Cu$_4$Mg$_3$Sn (I4/mmm)
functional: PBEsol
formation energy from the elements: -0.07 eV atom⁻¹

Ni2CuSn (Pmmn)
functional: HSE06
D(E) averaged from about 0.2 eV below to about 0.2 eV above E$_F$: 0.318 states/eV per atom